Computed values

Within r²SCAN+rVV10, initially clean Ge(100)-p(2×2) with buckled dimers after adsorption of 9.4 F atoms per nm² (1.28 nm^2 surface supercell) (remark: a rebuilt layer, which a real surface needn't reach; from a provisional projection) is found to have a mean F-Ge ICOHP (added F bonded to 1 Ge) of -7.46 eV and a mean F-Ge bond order ICOBI (added F bonded to 1 Ge) of 0.72.